Simulation summary

According to HSE06+rVV10 on r2SCAN+rVV10 geometries, one Cu atom on free-standing monolayer 1H-MoTe2 with one Te vacancy in the upper face (where it lands from above, in a periodic sheet of 62 atoms) has a HOMO energy referenced to vacuum at the atom-bearing face of -5.12 eV and a bottom empty electronic level, measured from the vacuum level on the side where the atom sits of -4.16 eV.
According to HSE06+rVV10 on r2SCAN+rVV10 geometries, single magnesium adatom on suspended monolayer PtSe2 (1T polytype) without defects (adsorption site, 48-atom periodic sheet) has a HOMO energy referenced to vacuum at the atom-bearing face of -4.83 eV and a bottom empty electronic level, measured from the vacuum level on the side where the atom sits of -3.75 eV.
According to HSE06+rVV10 on r2SCAN+rVV10 geometries, Hf adatom on a free-standing 1T-PtS2 monolayer with a nearest-neighbour S divacancy across the layer, one vacancy in the top and one in the bottom face (adsorption site, 46-atom periodic sheet) has a HOMO energy referenced to vacuum at the atom-bearing face of -6.01 eV and a bottom empty electronic level, measured from the vacuum level on the side where the atom sits of -5.10 eV.
At the r2SCAN+rVV10 level, 1H-MoTe2 monolayer, free-standing, with one top-side Te point vacancy and one Pt atom (landing site when arriving from above, periodic 62-atom sheet) shows a HOMO energy referenced to vacuum at the atom-bearing face of -5.03 eV and a bottom empty electronic level, measured from the vacuum level on the side where the atom sits of -4.10 eV.
According to HSE06+rVV10 on r2SCAN+rVV10 geometries, one Mo atom on free-standing monolayer 1H-WS2 with one W vacancy (where it lands, in a periodic sheet of 80 atoms) has a HOMO energy referenced to vacuum at the atom-bearing face of -6.20 eV and a bottom empty electronic level, measured from the vacuum level on the side where the atom sits of -3.87 eV.
At the HSE06+rVV10 on r2SCAN+rVV10 geometries level, one Ir atom on free-standing monolayer 1H-WSe2 with O in place of one Se of the upper face (where it lands from above, in a periodic sheet of 81 atoms) shows a HOMO energy referenced to vacuum at the atom-bearing face of -5.34 eV and a bottom empty electronic level, measured from the vacuum level on the side where the atom sits of -4.09 eV.
According to HSE06+rVV10 on r2SCAN+rVV10 geometries, one Cu atom on free-standing monolayer 1T-SnS2 with two S vacancies, one in each face and as close as they can be (where it lands, in a periodic sheet of 46 atoms) has a HOMO energy referenced to vacuum at the atom-bearing face of -6.10 eV and a bottom empty electronic level, measured from the vacuum level on the side where the atom sits of -5.22 eV.
According to r2SCAN+rVV10, single Fe atom on freestanding h-BN monolayer with a 21.8° tilt grain boundary of pentagon-heptagon (5-7) pairs containing B-B bonds (landing site when arriving from above, periodic 96-atom sheet) (remark: the cell has a second, opposite boundary) has a HOMO energy referenced to vacuum at the atom-bearing face of -4.08 eV and a bottom empty electronic level, measured from the vacuum level on the side where the atom sits of -2.47 eV.
At the HSE06+rVV10 on r2SCAN+rVV10 geometries level, one silver atom on an unsupported 1H-WSe2 monolayer with two neighbouring columns of selenium removed (adsorption site, 77-atom periodic sheet) shows a HOMO energy referenced to vacuum at the atom-bearing face of -5.16 eV and a bottom empty electronic level, measured from the vacuum level on the side where the atom sits of -4.32 eV.
According to r2SCAN+rVV10, lone tungsten atom on a free-standing one-layer InSe membrane with one missing Se atom in the top face (landing site when arriving from above, periodic 63-atom sheet) has a HOMO energy referenced to vacuum at the atom-bearing face of -5.52 eV and a bottom empty electronic level, measured from the vacuum level on the side where the atom sits of -4.60 eV.
According to r2SCAN+rVV10, one Re atom on free-standing monolayer h-BN with a four-atom hole (one N and its three neighbours) whose 6 rim atoms are replaced by O (where it lands, in a periodic sheet of 68 atoms) has a HOMO energy referenced to vacuum at the atom-bearing face of -4.06 eV and a bottom empty electronic level, measured from the vacuum level on the side where the atom sits of -2.28 eV.
According to r2SCAN+rVV10, one Fe atom on free-standing pristine monolayer GaS (where it lands, in a periodic sheet of 64 atoms) has a HOMO energy referenced to vacuum at the atom-bearing face of -4.15 eV and a bottom empty electronic level, measured from the vacuum level on the side where the atom sits of -3.66 eV.
According to r2SCAN+rVV10, single Ti atom on free-standing monolayer 1H-MoS2 with a V_MoS6 vacancy complex (one Mo and its six S neighbours missing) (adsorption site, 74-atom periodic sheet) has a HOMO energy referenced to vacuum at the atom-bearing face of -5.83 eV and a bottom empty electronic level, measured from the vacuum level on the side where the atom sits of -5.68 eV.
At the HSE06+rVV10 on r2SCAN+rVV10 geometries level, one Cs atom on a freestanding ML h-BN membrane with a single B-site vacancy (V_B) (adsorption site, 71-atom periodic sheet) shows a HOMO energy referenced to vacuum at the atom-bearing face of -5.35 eV and a bottom empty electronic level, measured from the vacuum level on the side where the atom sits of -2.47 eV.
At the r2SCAN+rVV10 level, one Mo atom on free-standing monolayer 1H-MoS2 with one Mo vacancy (adsorption site, 80-atom periodic sheet) shows a HOMO energy referenced to vacuum at the atom-bearing face of -6.17 eV and a bottom empty electronic level, measured from the vacuum level on the side where the atom sits of -4.39 eV.
At the r2SCAN+rVV10 level, one Cs atom on free-standing monolayer 1H-WSe2 with one W vacancy (where it lands from above, in a periodic sheet of 80 atoms) shows a HOMO energy referenced to vacuum at the atom-bearing face of -3.97 eV and a bottom empty electronic level, measured from the vacuum level on the side where the atom sits of -3.62 eV.
According to r2SCAN+rVV10, a lone lithium (Li) atom on free-standing pristine monolayer h-BN, lattice stretched 2% in both in-plane directions (adsorption site, 72-atom periodic sheet) has a HOMO energy referenced to vacuum at the atom-bearing face of -2.93 eV and a bottom empty electronic level, measured from the vacuum level on the side where the atom sits of -1.73 eV.
At the r2SCAN+rVV10 level, one Sn atom on a free-standing 1H-MoSe2 monolayer with a top-bottom Se vacancy pair at the closest possible separation (adsorption site, 79-atom periodic sheet) shows a HOMO energy referenced to vacuum at the atom-bearing face of -5.12 eV and a bottom empty electronic level, measured from the vacuum level on the side where the atom sits of -4.49 eV.
At the r2SCAN+rVV10 level, single copper adatom on suspended monolayer PtSe2 (1T polytype) without defects (adsorption site, 48-atom periodic sheet) (remark: the spin state depends on the k-mesh) shows a HOMO energy referenced to vacuum at the atom-bearing face of -4.99 eV and a bottom empty electronic level, measured from the vacuum level on the side where the atom sits of -4.66 eV.
According to HSE06+rVV10 on r2SCAN+rVV10 geometries, free-standing pristine monolayer 1H-MoS2, at 2% biaxial tension has a vacuum-referenced HOMO energy of -6.33 eV and a lowest unoccupied molecular orbital (LUMO) energy with respect to vacuum of -4.63 eV.
At the HSE06+rVV10 on r2SCAN+rVV10 geometries level, free-standing defect-free H-phase MoS2 monolayer with one Pt adatom, at 2% biaxial tensile strain (adsorption site, 81-atom periodic sheet) shows a HOMO energy referenced to vacuum at the atom-bearing face of -6.07 eV and a bottom empty electronic level, measured from the vacuum level on the side where the atom sits of -4.48 eV.
At the r2SCAN+rVV10 level, lone Al atom on a substrate-free h-BN monolayer with a four-atom hole left by taking out one B and its three nearest neighbours (adsorption site, 68-atom periodic sheet) shows a HOMO energy referenced to vacuum at the atom-bearing face of -3.82 eV and a bottom empty electronic level, measured from the vacuum level on the side where the atom sits of -2.89 eV.
According to r2SCAN+rVV10, one Pd atom on a free-standing 1H-WSe2 sheet with an O impurity on one Se site of the upper surface (landing site when arriving from above, periodic 81-atom sheet) has a HOMO energy referenced to vacuum at the atom-bearing face of -5.15 eV and a bottom empty electronic level, measured from the vacuum level on the side where the atom sits of -3.61 eV.
At the r2SCAN+rVV10 level, one Cu atom on free-standing pristine monolayer 1T-ZrS2 (where it lands, in a periodic sheet of 48 atoms) (remark: the spin state depends on the k-mesh) shows a HOMO energy referenced to vacuum at the atom-bearing face of -5.26 eV and a bottom empty electronic level, measured from the vacuum level on the side where the atom sits of -5.13 eV.
At the HSE06+rVV10 on r2SCAN+rVV10 geometries level, 1H-MoSe2 monolayer, free-standing, with one top-side Se point vacancy and one W atom (landing site when arriving from above, periodic 80-atom sheet) shows a HOMO energy referenced to vacuum at the atom-bearing face of -5.36 eV and a bottom empty electronic level, measured from the vacuum level on the side where the atom sits of -4.23 eV.
At the r2SCAN+rVV10 level, one W atom on a free-standing trigonal-prismatic (1H) WS2 monolayer missing two adjacent S atoms from its upper face (landing site when arriving from above, periodic 79-atom sheet) shows a HOMO energy referenced to vacuum at the atom-bearing face of -5.11 eV and a bottom empty electronic level, measured from the vacuum level on the side where the atom sits of -4.35 eV.
According to r2SCAN+rVV10, Ta on free-standing 1L h-BN with a V_B whose 3 under-coordinated rim atoms are replaced by O (adsorption site, 71-atom periodic sheet) has a HOMO energy referenced to vacuum at the atom-bearing face of -3.52 eV and a bottom empty electronic level, measured from the vacuum level on the side where the atom sits of -2.32 eV.
At the r2SCAN+rVV10 level, one Na atom on a free-standing 1H-MoSe2 monolayer with a top-bottom Se vacancy pair at the closest possible separation (adsorption site, 79-atom periodic sheet) shows a HOMO energy referenced to vacuum at the atom-bearing face of -4.54 eV and a bottom empty electronic level, measured from the vacuum level on the side where the atom sits of -3.94 eV.
According to HSE06+rVV10 on r2SCAN+rVV10 geometries, one Ni atom on unsupported monolayer h-BN with a hole formed by removing one N and its three neighbours, its 6 rim atoms replaced with O (adsorption site, 68-atom periodic sheet) has a HOMO energy referenced to vacuum at the atom-bearing face of -3.35 eV and a bottom empty electronic level, measured from the vacuum level on the side where the atom sits of -1.66 eV.
According to r2SCAN+rVV10, one Ir atom on free-standing monolayer 1T-PtS2 with two S vacancies, one in each face and as close as they can be (where it lands, in a periodic sheet of 46 atoms) has a HOMO energy referenced to vacuum at the atom-bearing face of -5.90 eV and a bottom empty electronic level, measured from the vacuum level on the side where the atom sits of -5.11 eV.
At the r2SCAN+rVV10 level, Ti adatom on a free-standing 1T-PtS2 monolayer with a nearest-neighbour S divacancy across the layer, one vacancy in the top and one in the bottom face (adsorption site, 46-atom periodic sheet) shows a HOMO energy referenced to vacuum at the atom-bearing face of -5.84 eV and a bottom empty electronic level, measured from the vacuum level on the side where the atom sits of -4.57 eV.
At the r2SCAN+rVV10 level, one Cu atom on a free-standing 1H-MoS2 sheet with an O impurity on one S site of the upper surface (landing site when arriving from above, periodic 81-atom sheet) shows a HOMO energy referenced to vacuum at the atom-bearing face of -4.52 eV and a bottom empty electronic level, measured from the vacuum level on the side where the atom sits of -4.34 eV.